ZrCl4 adsorbed on hydroxylated monoclinic HfO2(001), with 7.6 bridging OH per nm², coverage 0.95 per nm², intact | r2SCAN+rVV10 (remark: not checked against measurements) | E_slab+ads − E_slab − E_ads,free -2.86 eV
rock salt HfN, r2SCAN structure | LAK + Boltzmann transport with a constant relaxation time (remark: the same calculation in r2SCAN missed its lab check on Hall coefficients for a constant mean free path) | initial slope dρ_H/dB of the ordinary Hall resistivity at 295 K (negative if electron-like) -1.23 ×10⁻¹⁰ m³/C